{"formula": "Ru₃As₇P₅", "sg": "P1, #1", "xc": "PBEsol", "remark": "doubtful", "static dielectric constant": 26}
{"formula": "Pb3Zn2Te5", "sg": "I-4m2", "xc": "r2SCAN+rVV10", "volume [Å³/atom]": 38}
{"formula": "TiCoAl5", "sg": "P4/mmm", "xc": "PET-OMat-S (machine-learned potential)", "lowest optical phonon at the zone centre (negative if imaginary) [cm⁻¹]": 176.4}
{"formula": "CaMgAg", "sg": "I4mm, #107", "xc": "HSE06", "formation energy [eV/atom]": -0.2}
{"formula": "BaY₄Ca", "sg": "P4/mmm, #123", "xc": "PBEsol+SOC", "calculated band gap [eV]": 0.0}
{"formula": "L12 Pt₃Ag", "sg": "Pm3̄m, #221", "case": "uniaxial strain ∥ [001]: -0.8%", "xc": "HSE06", "lowest optical phonon at the zone centre (negative if imaginary) [cm⁻¹]": 123.4}
{"formula": "HfCuSi₂", "sg": "P4/nmm, #129", "xc": "MS-B86bl", "density of states within about 0.2 eV of the Fermi level [states/eV per atom]": 0.397}
{"formula": "CdY₂Ag", "sg": "P4/mmm, #123", "case": "in the MgY₂Ag lattice", "xc": "r2SCAN+SOC", "density of states within about 0.2 eV of the Fermi level [states/eV per atom]": 0.738, "mean Fermi velocity [10⁵ m/s]": 3.866}
{"formula": "KMgAuSe₂", "sg": "P2/c, #13", "xc": "optB88-vdW", "calculated band gap [eV]": 2.0}
{"formula": "Ga₂SbAs", "sg": "R3m, #160", "case": "(4,4) superlattice", "xc": "PBEsol", "mean lattice thermal conductivity at 300 K [W/(m K)]": 15.09, "lattice thermal conductivity across the c axis at 300 K [W/(m K)]": 16.67, "lattice thermal conductivity along the c axis at 300 K [W/(m K)]": 11.95, "mean lattice thermal conductivity at 300 K with a single isotope of each element [W/(m K)]": 15.35}
{"formula": "HfNi₃", "sg": "Pm3̄m, #221", "xc": "revTPSS", "mean Fermi velocity [10⁵ m/s]": 1.499}
{"formula": "Cu₂HfP₂", "sg": "P3̄m1, #164", "xc": "vdW-DF3-opt2", "remark": "doubtful: it includes the strain energy of another functional's geometry", "formation energy [eV/atom]": -0.6}